DFT results

At the LDA level, the ordered In0.2Ga0.8As (100) surface (I-4) (thickness t = 13.7 Å) shows a valence band maximum below the vacuum level of 5.08 eV. At the MACE-MPA-0 (machine-learned potential) level, ferroelectric lithium metaniobate shows a Hill shear modulus of 43.05 GPa, a Young's modulus (Voigt–Reuss–Hill average) of 112.1 GPa, a C11 of 170.8 GPa, a C12 of 58.45 GPa, a C13 of 50.81 GPa and a C33 of 186.8 GPa. As measured, LiNbO3 (R3c) has a shear modulus of 66.2 GPa (trigonal, single crystal, 293 K, Hill average of single-crystal constants, adiabatic, resonance), a Young's modulus of 170 GPa, a C11 of 203 GPa (single crystal, constant field), a C12 of 53 GPa (single crystal), a C13 of 75 GPa (single crystal, constant field) and a C33 of 245 GPa (single crystal). At the rev-vdW-DF2 level, an ultrathin sheet of ordered Sn0.5Ge0.5Se (Pmc21) (1L) shows a cleaving energy of 0.51 J/m². At the PBE+D3(BJ) level, HfZrSe3Te (P21/m) shows a unit-cell parameter a of 9.030 Å, a b lattice parameter of 3.754 Å, a cell length c of 9.035 Å, a density of 6.885 g/cm^3, an avg. NN distance r_NN of 2.697 Å and an angle between the a and c axes of the conventional cell of 92.63 deg. At the PBE level, the theta-aluminum(III) oxide (110) surface (thickness t = 8.6 Å) shows a conduction band minimum below the vacuum level of 3.28 eV. Measurements on Al2O3 (phase not stated) find an electron affinity of 1.92 eV. According to WC, the ordered Sc0.5Al0.5N (110) surface (P4/mmm) (thickness t = 6.4 Å) (remark: doubtful: it includes the strain energy of another functional's geometry) has a surface energy of 1.13 J/m². According to LDA, ZrMoSe4 (P-6m2) (remark: doubtful) has a near-Fermi-level density of states (DOS, window half-width ≈ 0.4 eV) of 0.246 states/eV per atom. At the LAK level, a neutral Te-on-Sb antisite defect (TeSb) in a sheet of diantimony tritelluride (35-site supercell, μ_Te at the Te-rich limit) (remark: doubtful: it includes the strain energy of another functional's geometry) shows an energy of formation of 1.23 eV.